Ti5InAl4 in P4/mmm; r2SCAN; density 4.61 g/cm³; energy above competing phases 6 meV/atom; cohesive energy 4.42 eV/atom; states at Fermi level 0.79 per eV per atom
Lu2Ru2O7 in Fd-3m, double counting: following, kelvin: 600; r2SCAN+DMFT at 600 K; magnetic ions' share of the states at the poorer edge of the gap by DMFT, taken as 0 if there is no gap or a wide band sets it 0.00 %